Calculated properties

Within rev-vdW-DF2//r²SCAN+rVV10, the reaction I* + H* → HI(g) (recombinative desorption) at facing atoms of two dimer rows (Si-I and Si-H) on otherwise clean Si(001)-2×1 (2.36 nm² cell) (remark: not checked against measurements; a state with two lone dangling bonds may have a lower, spin-polarized form) is found to have an overall reaction energy, products separated of 2.38 eV.

AlH(CH3)2* → Al(CH3)2* + H* on Al/Sc-terminated Al3Sc(111) with 3.0 Cp/nm² preadsorbed (surface cell area 2.03 nm²) was studied in RPBE//rev-vdW-DF2 (remark: this method puts whole depositions too far uphill; the surface itself rearranges; may include a further rebuilding of the surface), where its ΔE of reaction with adsorbates at infinite separation equals -0.14 eV.